Relaxed structures from a DFT study of CHF3 adsorbed on chlorinated monoclinic HfO2(-111), with 2.3 terminal Cl and 6.9 bridging Cl per nm²

They can include metastable forms and reference structures, such as a clean host or a free molecule. Learned potentials proposed many of the starting structures, and made any amorphous part.

A slab (CCl24F3HHf36O60), relaxed in r2SCAN+rVV10 with the first 42 atoms held:
125
Lattice="11.8704 0 0 -4.9449 11.0328 0 0 0 28" pbc="T T F"
Cl 4.511 2.11 5
Cl -1.092 5.788 5.001
Cl 5.171 9.465 5
Cl -0.351 2.509 5.469
Cl 5.913 6.187 5.468
Cl 0.31 9.863 5.469
Cl 7.944 3.608 5.684
Cl 2.34 7.286 5.684
Cl -3.265 10.963 5.684
Cl 7.888 0.628 5.99
Cl 2.283 4.305 5.99
Cl -3.322 7.982 5.99
O 10.39 0.469 7.192
Hf 9.594 2.335 7.177
O 4.785 4.146 7.191
Hf 3.989 6.012 7.177
O -0.821 7.824 7.192
Hf -1.616 9.69 7.177
Hf 3.752 2.41 7.281
Hf -1.853 6.087 7.281
Hf 4.412 9.765 7.281
O 4.139 0.48 7.472
O -1.466 4.158 7.473
O 4.799 7.835 7.473
Hf 6.124 0.074 7.667
Hf 0.519 3.752 7.667
Hf 6.784 7.429 7.666
O 1.78 2.051 7.759
O 8.045 5.729 7.76
O 2.44 9.406 7.759
Hf 0.452 0.42 7.875
Hf 6.717 4.098 7.874
Hf 1.112 7.775 7.874
O 5.896 2.092 8.122
O 0.29 5.77 8.122
O 6.556 9.447 8.122
O -0.585 2.196 8.509
O 5.681 5.873 8.509
O 0.076 9.551 8.509
O 8.383 2.891 8.671
O 2.777 6.569 8.671
O -2.828 10.246 8.671
O 3.76 2.921 9.389
O -1.846 6.599 9.389
O 4.42 10.276 9.388
O 6.624 0.19 9.748
O 1.019 3.868 9.747
O 7.283 7.545 9.748
O 0.229 0.289 9.986
O 6.494 3.966 9.985
O 0.89 7.644 9.986
Hf 5.439 2.031 10.282
Hf -0.168 5.711 10.284
Hf 6.099 9.387 10.284
O 4.192 0.409 10.451
O -1.413 4.087 10.45
O 4.851 7.764 10.452
Hf -0.273 2.315 10.623
Hf 5.992 5.993 10.623
Hf 0.387 9.67 10.624
Hf 8.528 3.478 10.666
Hf 2.922 7.154 10.668
Hf -2.683 10.832 10.668
O 9.672 1.692 10.828
O 4.067 5.367 10.83
O -1.538 9.047 10.828
Hf 8.43 0.061 10.981
Hf 2.822 3.739 10.98
Hf -2.781 7.417 10.982
O 1.754 1.82 11.296
O 8.02 5.498 11.295
O 2.414 9.174 11.296
O 7.239 1.909 11.514
O 1.632 5.585 11.517
O -3.972 9.264 11.517
O 4.496 2.84 11.885
O -1.109 6.521 11.884
O 5.157 10.198 11.883
O -0.122 2.906 12.643
O 6.141 6.582 12.643
O 0.535 10.259 12.644
O 8.847 3.588 12.749
O 3.239 7.26 12.752
O -2.365 10.942 12.751
O 7.976 0.001 13.143
O 2.372 3.678 13.145
O -3.236 7.357 13.146
Hf 1.546 1.676 13.413
Hf 7.813 5.356 13.412
Hf 2.205 9.033 13.414
O 0.206 0.058 13.507
O 6.474 3.739 13.5
O 0.868 7.412 13.509
Hf 7.734 2.023 13.567
Hf 2.126 5.699 13.572
Hf -3.479 9.378 13.574
O 9.718 1.623 13.806
O 4.11 5.297 13.818
O -1.493 8.978 13.808
Hf 4.502 3.365 13.981
Hf -1.106 7.048 13.994
Hf 5.158 10.724 13.992
O 3.459 1.629 14.124
Hf -1.354 3.443 14.137
O -2.141 5.307 14.116
Hf 4.911 7.12 14.138
O 4.123 8.983 14.111
Hf -0.694 10.799 14.142
Cl 5.985 1.47 15.245
Cl 0.381 5.143 15.268
Cl 6.642 8.821 15.266
Cl 0.311 2.165 15.608
Cl 6.578 5.843 15.607
Cl 0.977 9.528 15.606
Cl 8.587 3.257 15.808
Cl 2.985 6.939 15.813
Cl -2.63 10.608 15.805
Cl 3.78 3.666 16.293
Cl -1.821 7.343 16.288
Cl 4.435 11.021 16.284
F 4.622 0.558 17.945
F 6.206 1.985 18.359
C 5.015 1.538 18.78
H 4.282 2.344 18.788
F 5.171 1.007 19.995

A slab (CCl24F3HHf36O60), relaxed in r2SCAN+rVV10 with the first 42 atoms held:
125
Lattice="11.8704 0 0 -4.9449 11.0328 0 0 0 28" pbc="T T F"
Cl 4.511 2.11 5
Cl -1.092 5.788 5.001
Cl 5.171 9.465 5
Cl -0.351 2.509 5.469
Cl 5.913 6.187 5.468
Cl 0.31 9.863 5.469
Cl 7.944 3.608 5.684
Cl 2.34 7.286 5.684
Cl -3.265 10.963 5.684
Cl 7.888 0.628 5.99
Cl 2.283 4.305 5.99
Cl -3.322 7.982 5.99
O 10.39 0.469 7.192
Hf 9.594 2.335 7.177
O 4.785 4.146 7.191
Hf 3.989 6.012 7.177
O -0.821 7.824 7.192
Hf -1.616 9.69 7.177
Hf 3.752 2.41 7.281
Hf -1.853 6.087 7.281
Hf 4.412 9.765 7.281
O 4.139 0.48 7.472
O -1.466 4.158 7.473
O 4.799 7.835 7.473
Hf 6.124 0.074 7.667
Hf 0.519 3.752 7.667
Hf 6.784 7.429 7.666
O 1.78 2.051 7.759
O 8.045 5.729 7.76
O 2.44 9.406 7.759
Hf 0.452 0.42 7.875
Hf 6.717 4.098 7.874
Hf 1.112 7.775 7.874
O 5.896 2.092 8.122
O 0.29 5.77 8.122
O 6.556 9.447 8.122
O -0.585 2.196 8.509
O 5.681 5.873 8.509
O 0.076 9.551 8.509
O 8.383 2.891 8.671
O 2.777 6.569 8.671
O -2.828 10.246 8.671
O 3.76 2.921 9.389
O -1.846 6.599 9.388
O 4.42 10.276 9.387
O 6.624 0.19 9.747
O 1.019 3.868 9.747
O 7.283 7.545 9.747
O 0.229 0.289 9.985
O 6.495 3.966 9.985
O 0.89 7.644 9.986
Hf 5.439 2.031 10.282
Hf -0.168 5.711 10.284
Hf 6.099 9.387 10.283
O 4.192 0.41 10.45
O -1.413 4.087 10.45
O 4.851 7.764 10.451
Hf -0.273 2.315 10.623
Hf 5.992 5.992 10.622
Hf 0.387 9.671 10.624
Hf 8.528 3.478 10.666
Hf 2.922 7.154 10.667
Hf -2.683 10.833 10.667
O 9.672 1.691 10.829
O 4.066 5.368 10.83
O -1.538 9.047 10.827
Hf 8.43 0.061 10.981
Hf 2.822 3.738 10.981
Hf -2.781 7.418 10.981
O 1.755 1.82 11.296
O 8.02 5.498 11.295
O 2.414 9.174 11.297
O 7.239 1.909 11.515
O 1.632 5.585 11.517
O -3.971 9.264 11.514
O 4.497 2.84 11.885
O -1.109 6.521 11.883
O 5.156 10.197 11.882
O -0.121 2.906 12.643
O 6.141 6.581 12.642
O 0.536 10.262 12.644
O 8.847 3.587 12.75
O -2.364 10.944 12.75
O 3.239 7.261 12.751
O 7.976 0.002 13.143
O 2.372 3.677 13.146
O -3.236 7.356 13.145
Hf 1.547 1.675 13.415
Hf 7.814 5.356 13.411
Hf 2.204 9.034 13.413
O 0.205 0.059 13.502
O 6.474 3.738 13.501
O 0.868 7.412 13.508
Hf 7.734 2.023 13.567
Hf 2.126 5.699 13.571
Hf -3.478 9.378 13.572
O 9.718 1.623 13.808
O 4.11 5.298 13.816
O -1.492 8.977 13.801
Hf 4.503 3.366 13.982
Hf -1.105 7.048 13.992
Hf 5.159 10.724 13.99
O 3.461 1.629 14.127
Hf -1.352 3.443 14.137
O -2.14 5.306 14.114
Hf 4.91 7.121 14.135
O 4.121 8.984 14.111
Hf -0.695 10.797 14.143
Cl 5.989 1.472 15.256
Cl 0.382 5.145 15.268
Cl 6.639 8.82 15.262
Cl 0.314 2.167 15.608
Cl 6.579 5.844 15.605
Cl 0.973 9.527 15.607
Cl 8.59 3.261 15.81
Cl 2.985 6.941 15.812
Cl -2.644 10.602 15.79
Cl 3.788 3.674 16.293
Cl -1.823 7.346 16.285
Cl 4.438 11.02 16.283
F 4.555 0.588 17.905
F 2.6 1.282 18.55
C 3.908 1.338 18.82
H 4.267 2.366 18.786
F 4.116 0.789 20.02

A slab (CCl24F3HHf36O60), relaxed in r2SCAN+rVV10 with the first 42 atoms held:
125
Lattice="11.8704 0 0 -4.9449 11.0328 0 0 0 28" pbc="T T F"
Cl 4.511 2.11 5
Cl -1.092 5.788 5.001
Cl 5.171 9.465 5
Cl -0.351 2.509 5.469
Cl 5.913 6.187 5.468
Cl 0.31 9.863 5.469
Cl 7.944 3.608 5.684
Cl 2.34 7.286 5.684
Cl -3.265 10.963 5.684
Cl 7.888 0.628 5.99
Cl 2.283 4.305 5.99
Cl -3.322 7.982 5.99
O 10.39 0.469 7.192
Hf 9.594 2.335 7.177
O 4.785 4.146 7.191
Hf 3.989 6.012 7.177
O -0.821 7.824 7.192
Hf -1.616 9.69 7.177
Hf 3.752 2.41 7.281
Hf -1.853 6.087 7.281
Hf 4.412 9.765 7.281
O 4.139 0.48 7.472
O -1.466 4.158 7.473
O 4.799 7.835 7.473
Hf 6.124 0.074 7.667
Hf 0.519 3.752 7.667
Hf 6.784 7.429 7.666
O 1.78 2.051 7.759
O 8.045 5.729 7.76
O 2.44 9.406 7.759
Hf 0.452 0.42 7.875
Hf 6.717 4.098 7.874
Hf 1.112 7.775 7.874
O 5.896 2.092 8.122
O 0.29 5.77 8.122
O 6.556 9.447 8.122
O -0.585 2.196 8.509
O 5.681 5.873 8.509
O 0.076 9.551 8.509
O 8.383 2.891 8.671
O 2.777 6.569 8.671
O -2.828 10.246 8.671
O 3.76 2.921 9.389
O -1.846 6.599 9.388
O 4.42 10.276 9.388
O 6.624 0.19 9.747
O 1.02 3.868 9.747
O 7.283 7.545 9.747
O 0.229 0.289 9.985
O 6.495 3.966 9.985
O 0.89 7.644 9.986
Hf 5.439 2.031 10.282
Hf -0.168 5.711 10.284
Hf 6.099 9.387 10.283
O 4.192 0.41 10.45
O -1.413 4.087 10.45
O 4.851 7.764 10.451
Hf -0.273 2.315 10.623
Hf 5.992 5.992 10.623
Hf 0.387 9.671 10.624
Hf 8.528 3.478 10.666
Hf 2.922 7.154 10.667
Hf -2.683 10.833 10.667
O 9.672 1.691 10.829
O 4.066 5.368 10.83
O -1.538 9.047 10.827
Hf 8.43 0.061 10.981
Hf 2.822 3.738 10.981
Hf -2.781 7.418 10.982
O 1.755 1.82 11.296
O 8.02 5.498 11.295
O 2.414 9.174 11.297
O 7.239 1.909 11.515
O 1.632 5.585 11.517
O -3.971 9.264 11.514
O 4.497 2.84 11.885
O -1.109 6.521 11.883
O 5.156 10.197 11.882
O -0.121 2.906 12.643
O 6.141 6.581 12.642
O 0.536 10.262 12.644
O 8.847 3.587 12.749
O -2.364 10.944 12.75
O 3.239 7.261 12.751
O 7.977 0.002 13.144
O 2.373 3.677 13.146
O -3.236 7.356 13.146
Hf 1.547 1.675 13.414
Hf 7.815 5.356 13.411
Hf 2.205 9.034 13.413
O 0.205 0.059 13.502
O 6.474 3.738 13.501
O 0.868 7.413 13.508
Hf 7.734 2.023 13.567
Hf 2.126 5.699 13.571
Hf -3.478 9.379 13.572
O 9.718 1.623 13.808
O 4.11 5.298 13.816
O -1.492 8.977 13.801
Hf 4.503 3.366 13.981
Hf -1.105 7.048 13.992
Hf 5.159 10.724 13.991
O 3.461 1.629 14.127
Hf -1.351 3.443 14.137
O -2.139 5.306 14.114
Hf 4.911 7.121 14.136
O 4.122 8.984 14.111
Hf -0.695 10.797 14.143
Cl 5.99 1.472 15.255
Cl 0.382 5.145 15.268
Cl 6.639 8.82 15.262
Cl 0.315 2.167 15.608
Cl 6.58 5.844 15.606
Cl 0.973 9.527 15.607
Cl 8.591 3.26 15.81
Cl 2.985 6.941 15.812
Cl -2.643 10.603 15.79
Cl 3.791 3.672 16.294
Cl -1.824 7.347 16.285
Cl 4.439 11.02 16.284
F 4.577 0.561 17.894
F 2.633 1.242 18.586
C 3.947 1.313 18.82
H 4.295 2.345 18.767
F 4.193 0.778 20.018

A slab (CCl24F3HHf36O60), relaxed in r2SCAN+rVV10 with the first 42 atoms held:
125
Lattice="11.8704 0 0 -4.9449 11.0328 0 0 0 28" pbc="T T F"
Cl 4.511 2.11 5
Cl -1.092 5.788 5.001
Cl 5.171 9.465 5
Cl -0.351 2.509 5.469
Cl 5.913 6.187 5.468
Cl 0.31 9.863 5.469
Cl 7.944 3.608 5.684
Cl 2.34 7.286 5.684
Cl -3.265 10.963 5.684
Cl 7.888 0.628 5.99
Cl 2.283 4.305 5.99
Cl -3.322 7.982 5.99
O 10.39 0.469 7.192
Hf 9.594 2.335 7.177
O 4.785 4.146 7.191
Hf 3.989 6.012 7.177
O -0.821 7.824 7.192
Hf -1.616 9.69 7.177
Hf 3.752 2.41 7.281
Hf -1.853 6.087 7.281
Hf 4.412 9.765 7.281
O 4.139 0.48 7.472
O -1.466 4.158 7.473
O 4.799 7.835 7.473
Hf 6.124 0.074 7.667
Hf 0.519 3.752 7.667
Hf 6.784 7.429 7.666
O 1.78 2.051 7.759
O 8.045 5.729 7.76
O 2.44 9.406 7.759
Hf 0.452 0.42 7.875
Hf 6.717 4.098 7.874
Hf 1.112 7.775 7.874
O 5.896 2.092 8.122
O 0.29 5.77 8.122
O 6.556 9.447 8.122
O -0.585 2.196 8.509
O 5.681 5.873 8.509
O 0.076 9.551 8.509
O 8.383 2.891 8.671
O 2.777 6.569 8.671
O -2.828 10.246 8.671
O 3.76 2.921 9.389
O -1.846 6.599 9.388
O 4.419 10.276 9.388
O 6.624 0.19 9.748
O 1.019 3.868 9.747
O 7.283 7.545 9.747
O 0.229 0.289 9.985
O 6.494 3.966 9.985
O 0.89 7.644 9.986
Hf 5.439 2.031 10.283
Hf -0.167 5.711 10.284
Hf 6.098 9.387 10.283
O 4.192 0.409 10.45
O -1.413 4.087 10.45
O 4.851 7.764 10.451
Hf -0.274 2.315 10.622
Hf 5.992 5.993 10.623
Hf 0.387 9.671 10.624
Hf 8.528 3.478 10.666
Hf 2.922 7.155 10.668
Hf -2.682 10.833 10.667
O 9.672 1.692 10.828
O 4.067 5.368 10.83
O -1.538 9.047 10.829
Hf 8.43 0.061 10.981
Hf 2.822 3.739 10.98
Hf -2.781 7.417 10.981
O 1.755 1.82 11.295
O 8.02 5.498 11.294
O 2.413 9.175 11.297
O 7.239 1.909 11.515
O 1.632 5.585 11.517
O -3.971 9.265 11.514
O 4.495 2.838 11.886
O -1.109 6.522 11.883
O 5.157 10.198 11.882
O -0.121 2.906 12.643
O 6.141 6.583 12.642
O 0.534 10.262 12.645
O 8.847 3.588 12.749
O 3.238 7.261 12.751
O -2.364 10.944 12.751
O 7.976 0.002 13.144
O 2.372 3.677 13.145
O -3.235 7.357 13.145
Hf 1.547 1.677 13.41
Hf 7.812 5.357 13.411
Hf 2.205 9.033 13.415
O 0.206 0.06 13.505
O 6.473 3.739 13.499
O 0.867 7.413 13.509
Hf 7.733 2.024 13.568
Hf 2.126 5.699 13.572
Hf -3.48 9.379 13.569
O 9.718 1.624 13.806
O 4.111 5.297 13.813
O -1.495 8.98 13.809
Hf 4.501 3.366 13.983
Hf -1.106 7.049 13.994
Hf 5.158 10.725 13.991
O 3.458 1.628 14.131
Hf -1.355 3.445 14.135
O -2.141 5.308 14.113
Hf 4.911 7.121 14.137
O 4.123 8.984 14.111
Hf -0.692 10.798 14.145
Cl 5.988 1.476 15.255
Cl 0.381 5.142 15.267
Cl 6.642 8.819 15.262
Cl 0.312 2.165 15.609
Cl 6.578 5.843 15.605
Cl 0.977 9.53 15.606
Cl 8.591 3.261 15.808
Cl 2.983 6.941 15.809
Cl -2.64 10.601 15.803
Cl 3.78 3.677 16.291
Cl -1.817 7.344 16.288
Cl 4.441 11.021 16.284
F 4.586 0.572 17.839
H 2.917 1.666 18.039
C 3.599 1.052 18.627
F 2.966 0.008 19.171
F 4.165 1.764 19.602
